First-principles data

formula	symmetry	case	functional	average outward displacement of the defect's nearest neighbors [Å]	maximum host-atom displacement [Å]
tetragonal FePtPd₂	P4/mmm	neutral Pd-on-Fe antisite defect (Pd_Fe), supercell of 32 atoms	DFT (PBEsol)	0.036	0.041
tetragonal TaMo₂	I4/mmm	neutral vacant Ta site (Va_Ta), supercell of 27 atoms	r2SCAN meta-GGA	-0.015	0.020